C₁₄H₁₀N₆S₄Zn [P2₁2₁2, No. 18], phosphorus-on-nitrogen substitution, Wyckoff 4c, x = 0.05, y = 0.88, z = 0.98, at equilibrium with the competing phases the host would decompose into; r²SCAN+rVV10 with HSE06 band edges; formation energy ΔE_f with the Fermi level at the center of the bandgap 3.49 eV
MnB4 [Pnnm], (101) surface, ending in B over B and Mn; r²SCAN; magnetic moment within the atomic spheres of the uppermost Mn atoms 0.43 μB
nickel bismuthide (NiBi) [Cmcm, No. 63], neutral nickel monovacancy, nickel chemical potential at its upper limit; r²SCAN; unrelaxed formation energy E_f -0.24 eV; net moment change 0.0 μB
BiScO₄ [Cmmm, No. 65], chlorine-on-oxygen substitution, at (x, y, z) = (0.31, 0, 0), Wyckoff 4g; HSE06 (remark: further charges may be stable); donor level (+/0) above E_v 1.74 eV; donor level (+/0) below E_c 0.01 eV